[r2SCAN meta-GGA] monoclinic ordered Sn0.25Si0.75O2 in No. 12: hole effective mass m_h* harmonically averaged over directions = 1.331 m_0
[DFT (PBEsol)] monoclinic InGa3Al2As6 in No. 6: hole effective mass m_h* harmonically averaged over directions = 0.102 m_0, ΔE_mix vs. Pm In2AlAs3 and Pm Ga2AlAs3 = 8.073 meV per atom
[r2SCAN+rVV10] rhombohedral Sb2STe2 in No. 160: hole effective mass m_h* harmonically averaged over directions = 0.121 m_0
[PBE+D3(BJ)+SOC] trigonal copper iodide in No. 156: hole effective mass m_h* harmonically averaged over directions = 0.501 m_0; vs measured: CuI (γ, F-43m): hole mass 1.4 m_e
[WC] trigonal LiCuClBr in No. 156 (remark: doubtful): hole effective mass m_h* harmonically averaged over directions = 1.180 m_0
[DFT (PBEsol)] ScInAl2O6 in R3: hole effective mass m_h* harmonically averaged over directions = 2.035 m_0
[r2SCAN meta-GGA] SiSSe, 2D sheet: hole effective mass m_h* harmonically averaged over directions = 0.413 m_0, average in-plane Young's modulus Y_2D = 105.8 N/m
[r2SCAN meta-GGA] monoclinic In2GaP3 in No. 8: hole effective mass m_h* harmonically averaged over directions = 0.200 m_0
[DFT (PBEsol)] monoclinic AgCu2Al3O6 in No. 12: hole effective mass m_h* harmonically averaged over directions = 1.405 m_0
[DFT (PBE)] monoclinic ordered Lu3Ta0.5Nb0.5O7 in No. 12: hole effective mass m_h* harmonically averaged over directions = 2.165 m_0
[DFT (PBEsol)] tetragonal ordered AlAs0.375P0.125Sb0.5 in No. 119: hole effective mass m_h* harmonically averaged over directions = 0.199 m_0, VRH shear modulus G = 33.76 GPa, Young's modulus (Voigt–Reuss–Hill average) = 85.94 GPa, ω_max(Γ) of the simulation cell = 368.9 cm⁻¹, ΔE_mix vs. P-4m2 Al2AsSb and P-4m2 Al2PSb = 1.292 meV per atom, Poisson's ratio (Voigt–Reuss–Hill average) = 0.273
[r2SCAN meta-GGA] Pt3ZnSO5 in Pm (remark: doubtful): hole effective mass m_h* harmonically averaged over directions = 0.707 m_0
[r2SCAN meta-GGA] monoclinic ordered Al0.875Ga0.125Te0.375Se0.375S0.25 in No. 6: hole effective mass m_h* harmonically averaged over directions = 0.344 m_0
[DFT-LDA] GaS in P-6m2, sheet, 2 layers: hole effective mass m_h* harmonically averaged over directions = 3.949 m_0
[r2SCAN meta-GGA] orthorhombic Lu2SO2 in No. 46: hole effective mass m_h* harmonically averaged over directions = 1.725 m_0, ω_max(Γ) of the simulation cell = 562.3 cm⁻¹
[r2SCAN meta-GGA] HfZrTi2O8 in I-4: hole effective mass m_h* harmonically averaged over directions = 1.755 m_0